Relaxed structures from a DFT study of interstitial H near the interface of Al2O3 on Al0.25Ga0.75N(0001)

They can include metastable forms and reference structures, such as a clean host or a free molecule. Learned potentials proposed many of the starting structures, and made any amorphous part.

A periodic cell (Al71Ga56H5N75O79, net moment 1 μB), relaxed in r2SCAN:
286
Lattice="11.4785 0 0 -0.4415 11.47 0 -0.3357 -0.4538 23.5157" pbc="T T T"
N 3.52 0.91 0.023
N 5.605 3.19 0.053
N 2.562 3.998 0.09
N 10.979 4.792 0.125
N 7.878 5.503 0.095
N 0.813 10.083 0.065
N 0.377 1.682 0.204
N 8.753 2.408 0.186
N 4.739 6.3 0.236
N 6.945 8.594 0.201
N 3.965 9.341 0.241
N 6.557 0.174 0.326
N 1.761 7.083 0.277
N 10.069 7.837 0.324
N 9.131 10.918 0.334
Al 5.199 1.465 0.735
Ga 2.2 2.189 0.716
Ga 7.382 3.731 0.709
Ga 2.581 10.631 0.743
Ga 10.507 3.009 0.765
Ga 4.336 4.474 0.769
Ga 1.254 5.253 0.79
Ga 9.605 6 0.82
Ga 6.569 6.769 0.796
Al 3.508 7.589 0.845
Ga 10.975 11.336 0.799
Al 8.306 0.721 0.889
Ga 0.378 8.351 0.851
Ga 8.693 9.087 0.9
Al 5.681 9.842 0.853
N 5.189 1.401 2.681
N 2.168 2.176 2.7
N 10.534 2.973 2.72
N 7.414 3.731 2.707
N 4.33 4.494 2.733
N 3.413 7.569 2.736
N 5.675 9.898 2.748
N 2.567 10.676 2.716
N 8.257 0.686 2.771
N 1.261 5.307 2.753
N 9.633 6.016 2.778
N 6.542 6.803 2.754
N 0.411 8.308 2.797
N 8.743 9.092 2.822
N 10.963 11.375 2.752
Al 6.517 0.188 3.342
Al 3.457 0.938 3.331
Ga 5.652 3.2 3.326
Ga 2.563 3.98 3.343
Ga 4.766 6.291 3.35
Ga 3.883 9.373 3.343
Ga 0.383 1.699 3.354
Ga 8.752 2.478 3.36
Ga 10.973 4.751 3.381
Ga 7.851 5.508 3.366
Al 1.7 7.048 3.371
Ga 10.087 7.811 3.384
Ga 6.967 8.587 3.406
Ga 0.825 10.119 3.389
Ga 9.181 10.893 3.392
N 6.533 0.183 5.248
N 3.418 0.902 5.254
N 0.325 1.725 5.319
N 8.796 2.48 5.326
N 5.657 3.22 5.289
N 2.556 3.981 5.299
N 10.943 4.709 5.346
N 7.825 5.549 5.324
N 4.808 6.32 5.313
N 1.68 7.039 5.274
N 10.048 7.843 5.338
N 3.854 9.392 5.301
N 0.84 10.13 5.343
N 7.002 8.567 5.364
N 9.183 10.842 5.353
Ga 8.297 0.684 5.925
Ga 5.187 1.435 5.901
Ga 2.111 2.196 5.941
Al 10.518 2.963 5.949
Ga 7.427 3.739 5.922
Ga 4.33 4.514 5.888
Ga 1.237 5.261 5.948
Ga 9.622 6.031 5.919
Al 6.541 6.811 5.911
Ga 3.443 7.586 5.915
Ga 0.361 8.329 5.931
Al 8.748 9.087 5.932
Ga 5.645 9.871 5.916
Al 2.566 10.636 5.92
Ga -0.076 -0.08 5.956
N 4.277 4.504 7.831
N 6.542 6.811 7.804
N 8.765 9.097 7.834
N 2.583 10.611 7.823
N -0.05 -0.05 7.922
N 8.293 0.71 7.897
N 5.171 1.452 7.86
N 2.067 2.234 7.924
N 10.505 2.91 7.867
N 7.446 3.706 7.884
N 1.263 5.235 7.925
N 9.632 6.019 7.865
N 3.446 7.629 7.874
N 0.36 8.317 7.882
N 5.597 9.881 7.872
Ga 5.627 3.247 8.438
Ga 4.767 6.301 8.422
Ga 6.974 8.62 8.443
Ga 6.507 0.197 8.501
Ga 3.403 0.927 8.505
Al 0.34 1.692 8.534
Al 8.755 2.455 8.461
Al 2.58 3.979 8.476
Ga 10.923 4.731 8.502
Ga 7.858 5.535 8.466
Ga 1.691 7.06 8.509
Ga 10.076 7.795 8.514
Al 3.867 9.382 8.475
Ga 0.824 10.094 8.523
Ga 9.202 10.881 8.491
N 4.775 6.278 10.348
N 8.77 2.477 10.366
N 5.591 3.286 10.379
N 2.653 3.993 10.384
N 7.834 5.55 10.419
N 6.947 8.698 10.38
N 3.866 9.42 10.379
N 6.457 0.211 10.489
N 3.37 0.897 10.478
N 0.301 1.682 10.485
N 10.891 4.706 10.474
N 1.703 7.043 10.484
N 10.081 7.759 10.466
N 0.869 10.046 10.481
N 9.212 10.874 10.456
Ga 7.386 3.742 10.892
Ga 1.245 5.218 10.9
Ga 8.283 0.678 11.034
Ga 5.113 1.532 11.037
Ga 2.085 2.243 11.048
Al 10.47 2.944 11.024
Al 4.366 4.571 11.014
Ga 6.513 6.864 10.957
Ga 3.502 7.599 10.986
Ga 8.755 9.088 11.017
Al 5.605 9.899 10.997
Al 2.558 10.609 11.103
Ga -0.049 -0.193 11.152
Ga 9.561 6.009 11.198
Ga 0.354 8.268 11.168
O 7.286 3.439 12.736
O 1.185 5.026 12.73
O 6.624 7.3 12.728
O 5.371 9.878 12.742
O 4.718 2.052 12.842
O 10.386 3.045 12.84
O 4.666 4.758 12.797
O 3.877 7.479 12.79
O 9.071 8.91 12.831
O 1.876 2.465 12.944
O -0.253 10.631 12.912
O 2.586 10.798 12.914
O 9.046 6.061 13.055
O 0.26 7.868 13.071
H 8.414 0.713 13.248
Al 8.177 7.594 13.575
Al 8.74 3.011 13.668
Al 5.649 3.401 13.651
Al 0.516 3.589 13.657
Al 5.357 8.242 13.712
Al 3.95 6.056 13.85
Al 0.846 6.375 13.834
Al 4.149 10.631 13.814
Al 3.289 2.171 13.984
Al 10.591 9.144 13.979
Al 1.077 11.189 14.117
O 8.59 1.172 14.153
O -0.318 5.293 14.637
O 0.259 0.894 14.715
O 2.392 6.197 14.728
O 5.324 0.412 14.803
O 6.984 8.535 14.751
O 4.179 3.448 14.923
Al 9.396 5.697 14.894
O 5.137 6.746 14.915
O 4.251 9.243 14.867
Al 10.084 0.436 15.034
O 2.893 0.79 15.041
O 9.685 7.604 15.01
O 6.751 2.844 15.059
O 9.034 3.92 15.076
O 9.402 10.201 15.054
O 0.665 9.777 15.154
Al 6.793 1.069 15.444
O 0.904 3.291 15.362
O 7.538 5.834 15.544
Al 7.968 9.561 15.85
Al 6.528 7.229 16.032
Al 7.493 4.122 16.196
Al 0.472 1.765 16.335
O 7.166 11.078 16.28
Al 4.251 0.763 16.419
Al -0.027 4.619 16.377
O 10.075 1.408 16.457
Al 2.307 6.42 16.522
Al 3.968 8.98 16.561
Al 4.262 3.823 16.673
O 9.772 5.689 16.803
O 2.532 8.089 16.898
Al 0.708 9.961 16.936
O 5.961 1.32 17.035
O 0.735 6.015 17.003
Al 9.726 7.525 16.951
O 8.019 8.183 16.966
O 5.914 4.35 17.22
O 5.346 7.971 17.221
O 1.141 0.335 17.265
O 3.624 2.272 17.319
O 3.275 5.149 17.321
O 3.851 10.633 17.265
O 10.723 8.987 17.371
O -0.068 3.178 17.538
O 8.503 3.699 17.652
Al 7.04 0.279 17.884
Al 9.568 2.329 17.88
O 8.436 1.025 18.529
Al 9.139 5.227 18.545
O 1.592 9.879 18.557
O 9.762 7.096 18.837
Al 5.085 7.587 18.937
Al 5.961 4.574 19.035
O 5.815 10.691 19.044
Al 3.474 2.325 19.139
Al 10.229 9.216 19.097
Al 1.437 0.036 19.179
Al 2.947 5.276 19.246
O 8.613 10.024 19.244
Al 3.965 10.537 19.176
O 2.207 3.638 19.302
O 4.704 5.91 19.302
O 3.764 8.703 19.313
O 3.381 0.551 19.427
Al 0.33 3.179 19.37
O 10.719 4.782 19.417
O 1.709 6.562 19.39
O -0.697 10.925 19.384
H 1.242 1.643 19.48
O 10.365 2.08 19.464
Al 1.937 8.362 19.478
Al 9.746 0.384 19.589
O 4.982 3.193 19.602
O 7.582 5.129 19.573
Al -0.139 6.524 19.656
O 6.505 8.017 19.818
Al 7.03 9.642 19.751
O 0.106 8.387 19.973
O 1.6 -0.351 21.118
O 0.54 3.47 21.239
O 3.08 5.072 21.206
O 3.967 10.541 21.179
O 9.247 0.52 21.319
O 6.751 1.964 21.277
O 3.456 2.218 21.339
O 2.049 8.556 21.341
O 10.803 6.237 21.425
Al 5.314 2.88 21.499
O 8.947 3.772 21.495
O 5.839 4.704 21.485
Al 7.624 5.063 21.527
O 7.181 9.701 21.522
Al 3.182 0.368 21.565
O 8.029 6.851 21.614
O 4.843 7.559 21.623
O 9.991 9.175 21.604
Al 0.499 9.504 21.614
Al 2.254 3.572 21.699
Al 10.611 4.438 21.717
Al 8.365 2.045 21.809
Al 6.631 7.994 21.763
Al 4.499 5.824 21.887
Al 3.668 8.918 21.869
Al 9.652 7.437 22.006
Al 8.727 10.378 22.028
H 0.044 1.206 22.697
H 6.254 -0.294 22.816
H 1.401 6.664 22.771

A periodic cell (Al71Ga56H5N75O79, charge +1), relaxed in r2SCAN:
286
Lattice="11.4785 0 0 -0.4415 11.47 0 -0.3357 -0.4538 23.5157" pbc="T T T"
N 3.501 0.878 0.008
N 5.587 3.165 0.033
N 7.882 5.458 0.044
N 2.539 3.985 0.112
N 10.973 4.774 0.115
N 0.808 10.079 0.058
N 0.366 1.666 0.196
N 8.732 2.371 0.185
N 4.731 6.276 0.2
N 6.938 8.572 0.177
N 3.96 9.318 0.25
N 6.547 0.146 0.316
N 1.752 7.067 0.272
N 10.06 7.826 0.314
N 9.124 10.906 0.328
Al 5.184 1.441 0.731
Ga 2.191 2.166 0.729
Ga 7.356 3.704 0.709
Ga 10.493 2.986 0.765
Ga 4.332 4.454 0.77
Ga 1.243 5.245 0.816
Ga 9.594 5.986 0.814
Ga 6.563 6.74 0.772
Al 3.503 7.561 0.845
Ga 2.576 10.611 0.76
Ga 10.967 11.323 0.814
Al 8.289 0.688 0.904
Ga 0.371 8.339 0.852
Ga 8.683 9.069 0.9
Al 5.678 9.816 0.861
N 5.179 1.378 2.669
N 2.161 2.155 2.698
N 10.524 2.955 2.708
N 7.404 3.711 2.69
N 4.323 4.474 2.723
N 6.537 6.778 2.724
N 3.408 7.544 2.729
N 5.67 9.875 2.744
N 2.56 10.655 2.717
N 8.247 0.663 2.771
N 1.249 5.29 2.759
N 9.623 5.997 2.76
N 0.404 8.291 2.789
N 8.736 9.073 2.812
N 10.956 11.356 2.751
Al 6.507 0.165 3.347
Al 3.451 0.917 3.338
Ga 5.643 3.177 3.326
Ga 2.557 3.96 3.349
Ga 3.878 9.349 3.349
Ga 0.374 1.682 3.36
Ga 8.742 2.458 3.361
Ga 10.96 4.731 3.386
Ga 7.843 5.487 3.363
Ga 4.763 6.269 3.35
Al 1.694 7.032 3.378
Ga 10.08 7.791 3.386
Ga 6.961 8.561 3.405
Ga 0.818 10.1 3.399
Ga 9.173 10.872 3.401
N 6.526 0.164 5.244
N 3.412 0.882 5.253
N 0.32 1.708 5.314
N 8.791 2.462 5.315
N 5.652 3.199 5.28
N 2.551 3.962 5.297
N 10.936 4.691 5.341
N 7.82 5.53 5.312
N 4.804 6.3 5.306
N 1.673 7.022 5.273
N 10.043 7.824 5.333
N 3.847 9.373 5.298
N 0.834 10.112 5.342
N 9.18 10.823 5.348
N 6.997 8.546 5.354
Ga 8.291 0.665 5.928
Ga 5.182 1.415 5.906
Ga 2.106 2.177 5.947
Ga 7.422 3.719 5.92
Ga 4.328 4.493 5.892
Ga 9.614 6.011 5.922
Al 6.538 6.791 5.91
Ga 3.437 7.567 5.916
Ga 0.356 8.313 5.939
Al 8.742 9.07 5.932
Ga 5.64 9.852 5.916
Al 2.559 10.618 5.926
Ga -0.081 -0.097 5.963
Al 10.512 2.943 5.95
Ga 1.231 5.242 5.952
N 4.277 4.483 7.832
N 6.54 6.794 7.796
N 8.76 9.085 7.827
N 2.575 10.595 7.826
N -0.05 -0.064 7.921
N 8.292 0.694 7.886
N 5.168 1.434 7.856
N 2.066 2.215 7.925
N 10.505 2.892 7.861
N 7.446 3.687 7.872
N 1.259 5.213 7.927
N 9.626 6 7.863
N 3.44 7.611 7.869
N 0.356 8.304 7.887
N 5.591 9.863 7.865
Ga 5.635 3.224 8.441
Ga 4.765 6.287 8.413
Ga 6.969 8.605 8.438
Ga 6.51 0.18 8.503
Ga 3.403 0.909 8.51
Al 0.338 1.677 8.541
Al 8.755 2.436 8.464
Al 2.58 3.957 8.478
Ga 10.914 4.707 8.504
Ga 7.847 5.511 8.465
Ga 1.686 7.04 8.506
Ga 10.065 7.781 8.504
Al 3.862 9.366 8.473
Ga 0.816 10.084 8.537
Ga 9.201 10.873 8.499
N 4.771 6.268 10.334
N 8.782 2.456 10.35
N 5.609 3.262 10.38
N 2.657 3.969 10.391
N 7.818 5.526 10.414
N 6.944 8.684 10.373
N 3.859 9.405 10.373
N 9.218 10.876 10.447
N 6.467 0.194 10.469
N 3.375 0.88 10.483
N 0.308 1.673 10.494
N 10.881 4.686 10.479
N 1.696 7.018 10.483
N 10.067 7.75 10.452
N 0.857 10.038 10.507
Ga 7.411 3.706 10.915
Ga 1.239 5.189 10.889
Ga 5.13 1.505 11.027
Al 10.463 2.92 11.042
Al 4.385 4.553 10.985
Ga 6.508 6.852 10.951
Ga 3.498 7.586 10.971
Ga 8.752 9.098 10.992
Al 5.603 9.894 10.984
Ga 8.285 0.675 11.066
Ga 2.09 2.218 11.058
Ga 0.344 8.249 11.137
Al 2.559 10.593 11.117
Ga -0.057 -0.19 11.18
Ga 9.545 6 11.164
H 8.32 0.693 12.603
O 1.164 4.978 12.725
O 6.595 7.319 12.723
O 5.35 9.881 12.728
O 7.343 3.368 12.754
O 4.728 4.753 12.753
O 3.862 7.463 12.78
O 9.064 8.955 12.818
O 4.74 2.019 12.851
O 10.414 2.966 12.875
O 2.602 10.797 12.923
O 1.875 2.406 12.989
O 9.007 6.102 13.002
O 0.234 7.879 13.046
O -0.247 10.73 12.994
Al 8.152 7.639 13.542
Al 5.69 3.389 13.616
Al 8.768 2.847 13.743
Al 0.529 3.537 13.657
Al 5.318 8.262 13.687
Al 3.972 6.018 13.806
Al 0.835 6.372 13.77
Al 4.187 10.703 13.819
Al 10.57 9.189 13.932
Al 3.326 2.159 13.984
Al 1.142 11.164 14.184
O 8.685 1.286 14.644
O -0.363 5.379 14.612
O 2.389 6.171 14.667
O 6.957 8.546 14.749
O 5.516 0.393 14.816
Al 9.332 5.702 14.779
O 4.137 3.529 14.855
O 5.095 6.753 14.917
O 4.239 9.283 14.862
O 3.058 0.723 15.037
O 9.594 7.597 14.982
O 0.422 0.802 15.058
O 6.678 2.911 15.081
O 9.036 3.946 15.059
O 0.752 9.666 15.127
O 9.464 10.178 15.115
Al 10.157 0.424 15.246
Al 7.019 1.087 15.422
O 0.841 3.346 15.403
O 7.522 5.847 15.514
Al 7.984 9.537 15.834
Al 6.499 7.223 16
Al 7.48 4.145 16.163
Al -0.131 4.73 16.314
Al 4.476 0.76 16.356
Al 2.339 6.347 16.434
O 7.244 11.006 16.403
Al 0.546 1.907 16.541
Al 4.34 3.862 16.593
Al 4.018 9.019 16.551
O 2.49 8.101 16.748
O 10.308 1.207 16.809
O 9.743 5.7 16.821
Al 0.989 9.143 16.777
Al 9.641 7.484 16.88
O 6.125 1.347 17.031
O 0.752 6.065 16.957
O 7.981 8.169 16.98
O 3.788 2.272 17.176
O 5.931 4.416 17.233
O 5.304 7.941 17.216
O 3.301 5.148 17.294
O 10.812 8.773 17.3
O 3.944 10.656 17.291
O -0.271 3.368 17.525
O 8.465 3.712 17.653
Al 9.555 2.382 17.84
Al 7.124 0.284 17.915
O 1.368 1.391 18.097
O 1.56 9.839 18.37
Al 9.101 5.265 18.541
O 8.467 1.116 18.626
Al 3.375 2.268 18.899
O 9.732 7.127 18.877
Al 5.07 7.575 18.935
Al 10.271 9.168 18.98
Al 1.499 -0.066 19.126
Al 5.926 4.54 19.052
O 5.891 10.704 19.089
Al 0.378 3.395 19.241
O 2.171 3.626 19.175
Al 2.954 5.258 19.233
O 8.653 9.998 19.169
Al 4.068 10.566 19.204
O -0.665 10.924 19.198
O 4.682 5.908 19.317
O 3.745 8.726 19.253
O 10.687 4.832 19.444
O 1.712 6.576 19.373
Al 9.744 0.265 19.513
O 3.388 0.528 19.45
O 10.462 2.141 19.529
Al 1.952 8.38 19.523
O 4.865 3.171 19.555
O 7.572 5.093 19.589
Al -0.156 6.566 19.671
Al 7.082 9.582 19.714
O 6.505 7.983 19.795
O 0.131 8.425 19.949
H 9.904 2.614 20.184
O 1.571 -0.335 21.023
O 6.709 1.949 21.239
O 0.566 3.492 21.16
O 3.058 5.031 21.171
O 3.978 10.528 21.178
O 9.275 0.503 21.256
O 2.054 8.598 21.343
O 3.407 2.199 21.388
O 9.012 3.651 21.416
O 5.818 4.665 21.429
O 10.828 6.257 21.439
Al 5.246 2.845 21.453
Al 7.616 5.016 21.51
O 7.236 9.658 21.481
Al 3.181 0.367 21.557
O 8.032 6.817 21.596
O 4.829 7.551 21.59
O 10.015 9.18 21.596
Al 0.478 9.513 21.632
Al 10.646 4.451 21.742
Al 8.295 1.967 21.844
Al 2.252 3.551 21.754
Al 4.484 5.802 21.85
Al 6.634 7.967 21.753
Al 3.679 8.917 21.904
Al 9.641 7.436 22.004
Al 8.745 10.37 22.034
H 0.034 1.183 22.69
H 6.241 -0.325 22.806
H 1.384 6.636 22.767

A periodic cell (Al71Ga56H5N75O79, charge +1), relaxed in r2SCAN:
286
Lattice="11.4785 0 0 -0.4415 11.47 0 -0.3357 -0.4538 23.5157" pbc="T T T"
N 5.596 3.168 0.032
N 3.516 0.879 0.052
N 2.556 3.974 0.111
N 10.978 4.773 0.141
N 7.874 5.481 0.078
N 0.82 10.023 0.149
N 0.376 1.66 0.239
N 8.755 2.386 0.174
N 4.731 6.288 0.196
N 6.943 8.593 0.179
N 6.56 0.159 0.324
N 1.756 7.055 0.295
N 3.974 9.327 0.258
N 9.138 10.909 0.34
N 10.057 7.816 0.353
Ga 7.38 3.709 0.708
Al 5.202 1.448 0.754
Ga 2.194 2.169 0.76
Ga 10.5 2.988 0.79
Ga 4.34 4.464 0.773
Ga 1.25 5.229 0.828
Ga 9.592 5.977 0.843
Ga 6.563 6.759 0.782
Ga 2.586 10.601 0.802
Ga 10.977 11.312 0.846
Al 8.309 0.707 0.901
Al 3.507 7.565 0.854
Ga 0.365 8.298 0.917
Ga 8.686 9.079 0.916
Al 5.691 9.83 0.874
N 5.185 1.385 2.683
N 2.166 2.158 2.72
N 10.528 2.957 2.732
N 7.407 3.714 2.694
N 4.327 4.48 2.725
N 6.535 6.789 2.735
N 3.409 7.549 2.738
N 2.567 10.656 2.745
N 8.253 0.671 2.773
N 1.256 5.286 2.772
N 9.623 5.995 2.786
N 0.403 8.279 2.837
N 8.736 9.077 2.827
N 5.673 9.883 2.754
N 10.961 11.355 2.777
Ga 5.649 3.186 3.336
Al 6.515 0.173 3.355
Al 3.457 0.921 3.357
Ga 0.376 1.684 3.379
Ga 8.744 2.463 3.373
Ga 2.564 3.963 3.365
Ga 10.964 4.733 3.405
Ga 7.838 5.491 3.373
Ga 4.765 6.274 3.361
Al 1.7 7.025 3.401
Ga 10.072 7.79 3.41
Ga 6.962 8.567 3.418
Ga 3.885 9.349 3.367
Ga 0.82 10.097 3.42
Ga 9.172 10.877 3.414
N 6.525 0.169 5.249
N 3.412 0.886 5.266
N 0.319 1.712 5.329
N 8.787 2.468 5.325
N 5.649 3.206 5.287
N 2.552 3.966 5.31
N 7.813 5.535 5.321
N 4.801 6.304 5.315
N 1.675 7.02 5.292
N 3.847 9.373 5.31
N 10.934 4.695 5.358
N 10.037 7.827 5.351
N 6.993 8.55 5.364
N 0.833 10.113 5.358
N 9.176 10.827 5.359
Ga 8.288 0.671 5.935
Ga 5.183 1.421 5.913
Ga 7.418 3.725 5.931
Ga 4.326 4.499 5.904
Ga 9.607 6.014 5.934
Al 6.533 6.796 5.923
Ga 3.437 7.569 5.933
Ga 0.353 8.312 5.949
Al 8.736 9.074 5.944
Ga 5.638 9.858 5.925
Al 2.559 10.62 5.935
Ga -0.084 -0.094 5.971
Ga 2.105 2.181 5.959
Al 10.508 2.947 5.961
Ga 1.229 5.243 5.968
N 4.27 4.49 7.842
N 6.529 6.8 7.809
N 8.749 9.088 7.835
N 2.572 10.598 7.829
N -0.056 -0.059 7.923
N 8.284 0.699 7.887
N 5.164 1.442 7.858
N 2.061 2.221 7.934
N 10.494 2.895 7.869
N 7.436 3.695 7.882
N 1.249 5.217 7.939
N 9.613 6.005 7.871
N 3.434 7.614 7.883
N 0.348 8.305 7.894
N 5.585 9.867 7.869
Ga 4.757 6.29 8.433
Ga 6.502 0.184 8.504
Ga 3.401 0.912 8.509
Al 0.329 1.681 8.543
Al 8.742 2.44 8.469
Ga 5.626 3.231 8.451
Al 2.572 3.965 8.487
Ga 10.9 4.713 8.509
Ga 7.837 5.519 8.48
Ga 1.678 7.045 8.518
Ga 10.056 7.786 8.512
Ga 6.958 8.611 8.45
Al 3.858 9.37 8.48
Ga 0.812 10.086 8.533
Ga 9.193 10.877 8.495
N 8.757 2.458 10.354
N 5.593 3.271 10.389
N 2.644 3.979 10.398
N 7.801 5.537 10.429
N 4.756 6.272 10.356
N 6.926 8.694 10.385
N 3.85 9.409 10.376
N 9.208 10.878 10.433
N 6.455 0.199 10.46
N 3.373 0.882 10.477
N 0.296 1.679 10.493
N 10.856 4.694 10.476
N 1.683 7.021 10.494
N 10.055 7.758 10.458
N 0.852 10.041 10.491
Ga 7.394 3.715 10.922
Ga 1.215 5.192 10.887
Ga 5.128 1.507 11.028
Ga 2.089 2.215 11.033
Al 10.438 2.925 11.029
Al 4.369 4.556 11.005
Ga 6.492 6.865 10.97
Ga 3.483 7.597 10.978
Ga 8.738 9.107 10.988
Al 5.586 9.91 11
Ga 8.273 0.669 11.065
Ga 0.332 8.26 11.145
Al 2.548 10.596 11.11
Ga -0.069 -0.195 11.16
Ga 9.527 6.014 11.181
H 8.295 0.626 12.592
O 1.087 4.961 12.719
O 6.553 7.353 12.74
O 5.312 9.935 12.742
O 7.32 3.392 12.762
O 4.704 4.748 12.784
O 3.846 7.501 12.79
O 9.03 8.969 12.813
O 4.753 2.006 12.856
O 10.385 2.977 12.857
O -0.259 10.671 12.945
O 2.568 10.802 12.908
O 1.906 2.398 12.957
O 8.963 6.133 13.016
O 0.213 7.87 13.04
Al 5.682 3.384 13.645
Al 0.537 3.466 13.58
Al 8.112 7.673 13.553
Al 5.29 8.322 13.703
Al 8.746 2.901 13.751
Al 3.98 6.054 13.798
Al 0.816 6.363 13.765
Al 4.141 10.769 13.846
Al 10.539 9.191 13.918
Al 3.334 2.131 13.979
Al 1.098 11.155 14.148
O 8.622 1.305 14.56
O 2.392 6.123 14.633
O -0.412 5.521 14.665
O 0.342 0.892 14.836
Al 9.299 5.756 14.796
O 6.929 8.58 14.77
O 5.513 0.426 14.857
O 4.141 3.46 14.9
O 5.068 6.791 14.941
O 4.229 9.339 14.879
O 3.072 0.683 15.008
O 9.516 7.656 15.009
Al 10.104 0.474 15.144
O 6.684 2.945 15.109
O 9.029 3.995 15.066
O 0.706 9.656 15.108
O 9.45 10.22 15.082
O 0.812 3.442 15.314
Al 7.023 1.114 15.441
O 7.505 5.875 15.574
Al 7.99 9.569 15.831
Al 6.478 7.258 16.02
Al 7.5 4.156 16.203
Al 0.469 1.988 16.337
Al -0.134 4.816 16.315
Al 4.483 0.779 16.393
Al 2.382 6.313 16.397
O 7.27 11.044 16.412
O 10.248 1.347 16.65
Al 4.354 3.819 16.632
Al 4.025 9.042 16.56
O 2.55 8.059 16.668
Al 0.969 8.959 16.688
O 9.732 5.749 16.877
O 0.767 6.183 16.918
Al 9.589 7.524 16.928
O 7.95 8.239 17.028
O 6.153 1.364 17.063
O 5.298 7.965 17.245
O 3.843 2.255 17.296
O 5.932 4.411 17.268
O 3.272 5.094 17.314
O 10.784 8.807 17.307
O 3.937 10.674 17.341
O 1.453 1.16 17.485
O -0.184 3.438 17.503
O 8.503 3.709 17.682
Al 7.188 0.327 17.94
Al 9.644 2.394 17.911
O 1.561 9.685 18.264
Al 1.591 -0.107 18.557
Al 9.093 5.252 18.566
O 8.547 1.105 18.658
O 9.746 7.191 18.928
Al 3.467 2.276 19.037
Al 5.086 7.589 18.964
Al 10.339 9.173 19.019
Al 5.945 4.564 19.075
O 5.932 10.72 19.1
O 2.151 3.528 19.215
Al 2.935 5.219 19.232
O 8.797 10.072 19.247
Al 4.093 10.568 19.228
Al 0.303 3.402 19.294
O 4.672 5.914 19.323
O 3.749 8.739 19.291
O -0.44 10.972 19.327
O 3.18 0.465 19.429
O 10.653 2.045 19.414
O 1.703 6.552 19.391
O 10.668 4.863 19.467
Al 1.964 8.351 19.541
Al 9.918 0.406 19.568
O 4.93 3.169 19.624
O 7.567 5.14 19.599
Al -0.17 6.57 19.712
Al 7.181 9.614 19.69
O 6.532 8.031 19.796
O 0.168 8.427 20.009
H 0.827 -0.067 20.707
O 0.562 3.535 21.199
O 3.077 5.012 21.162
O 3.942 10.575 21.175
O 9.389 0.535 21.306
O 6.771 1.952 21.261
O 3.405 2.169 21.34
O 1.446 -0.341 21.424
O 2.08 8.607 21.367
Al 5.322 2.855 21.505
O 8.971 3.755 21.477
O 5.835 4.686 21.454
Al 7.626 5.045 21.543
O 10.836 6.269 21.478
O 7.281 9.687 21.472
Al 3.16 0.381 21.642
O 8.03 6.84 21.616
O 4.845 7.57 21.583
Al 2.248 3.549 21.75
Al 6.653 8.007 21.748
O 10.047 9.161 21.661
Al 8.39 2.025 21.801
Al 10.62 4.449 21.758
Al 4.492 5.814 21.845
Al 0.467 9.366 21.763
Al 3.704 8.935 21.916
Al 9.634 7.425 22.048
Al 8.784 10.394 22.04
H 0.022 1.185 22.736
H 6.266 -0.297 22.815
H 1.368 6.616 22.791
